First-principles data

| formula | system | functional | remark | result |
|---|---|---|---|---|
| amorphous SiO2 on amorphous InGaZnO4 | O atom (bonded to 1 H at 1.01 Å, 1 Ga at 1.97 Å and 2 In at 2.17 to 2.42 Å; bonded to the added H; 4.1 Å into the amorphous InGaZnO4 from the interface) at Sn on Ga's site with added H (charge +2; 3.1 Å into the amorphous InGaZnO4 from the interface) in a stack | HSE06 hybrid DFT | one small model of the interface | intrinsic-atomic-orbital (IAO) charge of O (ground state) -0.72 e |
| alpha-aluminium fluoride | ruthenium in an interstitial position (Ru<sub>i</sub>) | r2SCAN with HSE06 band edges | a lower state may be missing; a further charge may be stable | lowest stable charge -2 e |
| InGaZnO<sub>4</sub> quenched into the amorphous state at 3 K ps⁻¹ | O atom (bonded to 2 In, 1 Ga and 1 Zn; 2.95 Å from the defect) at an O vacancy holding one H (charge -1; as H on metal; the missing O was bonded to 3 In; nearest metals In at 1.6 Å, In at 2.1 Å, In at 2.2 Å, Ga at 2.9 Å and Ga at 3.5 Å) | r2SCAN meta-GGA | not checked against measurements; a learned potential made the glass; metals trap two of the electrons, and in HSE06 such forms are almost never as stable as charge +1; without the cell's charged background, about 0.2 eV higher per unit of positive charge; with the core hole its sign may differ | initial-state O 1s binding-energy shift (relative to its element's mean in the defect-free film) 0.41 eV; initial-state O 1s binding-energy shift (relative to the same atom without the defect) 0.23 eV |
| aqueous complex formation ([Mn(H<sub>2</sub>O)<sub>6</sub>]^2+ + C<sub>3</sub>H<sub>3</sub>N<sub>2</sub>^- = [Mn(C<sub>3</sub>H<sub>4</sub>N<sub>2</sub>)(OH)(H<sub>2</sub>O)<sub>4</sub>]^+ + H<sub>2</sub>O) | ligand, in any protonation state: pyrazole | r2SCAN-D4/SMD//B3LYP-D4 with 12 explicit outer waters | the same calculation in ωB97M-V/SMD missed its lab check; the method's mean absolute error on like measurements is 1.9 log units | log10 of the binding constant at 25 °C 6.8 |